Computed values

rhombohedral YSc2Al2N5 (yttrium scandium aluminum nitride) (space group R3m, no. 160) (biaxial ε∥ = -0.75%, (10-10) plane) was studied in r2SCAN, where its calculated band-gap energy equals 0.6 eV.
phenacite-type Ge3N4 was studied in HSE06@PBE, where its calculated band-gap energy equals 3.1 eV.
trigonal Na2SO (space group P31m, no. 157) (under biaxial strain of +2% in the (0001) plane, other dimensions fixed) was studied in PBE0@PBE, where its calculated band-gap energy equals 3.1 eV.
orthorhombic ThWB4 (thorium tungsten boride) (space group Cmmm, no. 65) was studied in PBEsol, where its calculated band-gap energy equals 0.0 eV.
tetragonal In2AlP3 (indium aluminum phosphide) (space group I-4m2, no. 119) was studied in GW (G0W0 from PBE), where its calculated band-gap energy equals 1.8 eV.
berthierite (FeSb2S4) (biaxial ε∥ = +1.2%, (001) plane) was studied in PBE0, where its calculated band-gap energy equals 2.4 eV.
Within r2SCAN+D3(BJ), TeSe3 (space group P4/mmm) (+1.6% uniaxial strain along [001], other dimensions held) is found to have a calculated band-gap energy of 0.0 eV.
Within PBE0@PBE, monoclinic InGa2AlS6 (indium gallium aluminum sulfide) (space group Cm, no. 8) is found to have a calculated band-gap energy of 2.7 eV.
Within rVV10, tetragonal ordered CdSe0.25Te0.75 (space group P-4m2, no. 115) is found to have a calculated band-gap energy of 0.4 eV.
Within r2SCAN+rVV10, orthorhombic HfZr2N3 (hafnium zirconium nitride) (space group Immm, no. 71) is found to have a calculated band-gap energy of 0.0 eV.
InGa3Se4 (space group P3m1) was studied in HSE06+D3(BJ), where its calculated band-gap energy equals 1.4 eV.
rhombohedral AlB5N6 (space group R3, no. 146) (at 6 GPa) was studied in PBE, where its calculated band-gap energy equals 5.3 eV.
Within PBEsol, tetragonal YSc2InN4 (yttrium scandium indium nitride) (space group I-4m2, no. 119) (same cell size and shape as YSc2GaN4) is found to have a calculated band-gap energy of 0.6 eV.
Within r2SCAN, hexagonal SrCuSb (strontium copper antimonide) (space group P63/mmc, no. 194) (biaxial ε∥ = +1%, (0001) plane) is found to have a calculated band-gap energy of 0.2 eV.
Within PBE+U, CaCo2O4 (space group Pmmn) is found to have a calculated band-gap energy of 2.4 eV.
Mg6SeTe5 (space group Cmmm) was studied in HSE06, where its calculated band-gap energy equals 1.2 eV.
Within r2SCAN+rVV10, orthorhombic AsNbO4 (space group Cmcm, no. 63) is found to have a calculated band-gap energy of 1.7 eV.
Within LAK, Ti6C5N (space group P-3m1) (on the lattice of Zr6C5N) is found to have a calculated band-gap energy of 0.0 eV.
monoclinic TaVO5 (tantalum vanadium oxide) (space group P21/m, no. 11) (ε_[100] = -2%, uniaxial) was studied in HSEsol, where its calculated band-gap energy equals 2.9 eV.
In the lab, CsH (Fm-3m) shows a band gap of 4.4 eV (at zero pressure). rock-salt CsH (space group Fm-3m, no. 225) was studied in GW (G0W0 from PBE), where its calculated band-gap energy equals 4.2 eV.
orthorhombic ordered InSb0.25As0.75 (space group Cmmm, no. 65) was studied in LDA, where its calculated band-gap energy equals 0.0 eV.
monoclinic AlB2N3 (space group Cm, no. 8) (at 3 GPa) was studied in HSE06@PBE, where its calculated band-gap energy equals 4.3 eV.
In the lab, BiLi3 (Fm-3m) shows a band gap of 0.7 eV (thermal gap). Within PBE0, cubic BiLi3 is found to have a calculated band-gap energy of 1.2 eV.
An atomically thin sheet of PbHgBr4 (lead mercury bromide) (same cell size and shape as CdHgBr4) was studied in PBEsol, where its calculated band-gap energy equals 1.8 eV.